DFT results

TiPS3 in C2/m by LDA (remark: doubtful: it includes the strain energy of another functional's geometry) -> ΔHf -0.86 eV atom⁻¹
NaSbSeTe in P3m1 by GGA-PBEsol -> ΔHf -0.32 eV atom⁻¹
WMo3S4Te4 in Pm by MS2 (remark: doubtful: it includes the strain energy of another functional's geometry) -> ΔHf -0.54 eV atom⁻¹
K4BiPCl12 in R-3m by MACE-MPA-0 (machine-learned potential) -> ΔHf -1.42 eV atom⁻¹
GaAlO3 in R3 by SevenNet-l3i5 (machine-learned potential) -> ΔHf -2.35 eV atom⁻¹
TiNbN2 in P3m1 by MACE-MPA-0 (machine-learned potential) -> ΔHf -1.14 eV atom⁻¹
Zn2Ga2S5 in P-3m1 by LDA -> ΔHf -0.66 eV atom⁻¹
Ag3CuNi2Sn2 in Amm2 by GGA-PBEsol -> ΔHf 0.04 eV atom⁻¹
KCr3F10 in Fdd2 by PBE+U -> ΔHf -3.05 eV atom⁻¹
beta-germanium nitride by r²SCAN (remark: doubtful: it includes the strain energy of another functional's geometry) -> ΔHf -0.20 eV atom⁻¹; vs expt.: Ge3N4 (phase not stated): formation enthalpy = -15.1 kcal/mol (298 K)
NbTi3Si3Ge in Pm by GGA-PBE (remark: doubtful: it includes the strain energy of another functional's geometry) -> ΔHf -0.45 eV atom⁻¹
LaMoGe3 in P63/mmc by GGA-PBE -> ΔHf -0.48 eV atom⁻¹